Computed values

Calculations on thermal Rh ALD on Rh(211) (Rh(hfac)(CO)2/purge/N2H4/purge) (doses: 10 Pa for 2 s then 100 Pa for 10 s, with 5 s purges, hfac: hexafluoroacetylacetonate) with a mean-field microkinetic model on rev-vdW-DF2 (worse than guessing on published processes) (remark: this model missed its lab check; every site acts as a step edge in the model; the precursor already loosens a ligand as it lands; the model has no sink for the precursor's carbon, so any that stays limits growth; no sign that the precursor is stable; the precursor may go on decomposing, so the real window may end far lower; the film may be impure; the window has gaps) yield an atomic layer deposition window, upper temperature (scanned 50–400 °C) of 400 °C.

With a mean-field microkinetic model on optB88-vdW//rev-vdW-DF2 (worse than guessing on published processes), we obtain for thermal ALD of RhAl on Al/Rh-terminated RhAl(110) from RhCp(CO)2, then Al(CH3)3, then H2 (doses: 10 Pa for 2 s then 100 Pa for 10 s then 100 Pa for 10 s, with 5 s purges) (remark: this model missed its lab check; the window may not be saturated; the model has no sink for the precursor's carbon, so any that stays limits growth; no sign that the precursor is stable) an atomic layer deposition window, upper temperature (scanned 50–400 °C) of 175 °C.